Compound	System	Theory	Remark	Lower limit of log10 of the uptake-rate ratio Mo(110)/SiOCH at 150 °C	Upper limit of log10 of the uptake rate on Mo(110) over that on SiOCH at 150 °C
bare Mo(110) versus methylated amorphous SiO2 (a model of SiOCH), with 2.8 Si-CH3 and 1.4 OH per nm²	initial uptake of bis(ethylcyclopentadienyl)ruthenium after the inhibitor 3-hexyne (100 Pa; a full layer wherever it stays), precursor at 10 Pa	transition-state theory on optB88-vdW//r2SCAN+rVV10 (no better than guessing on published processes)	r2SCAN+rVV10 missed its lab check on sticking probabilities; first steps on ideal surfaces, not a film's selectivity; one patch of a glass that a learned potential made; the limits are for a further step that takes 1 s or no time; the slab may have a lower form; this approach missed its lab check on selectivity; uptake on Mo(110) is rough; uptake on SiOCH may be too high	-2.9	0.8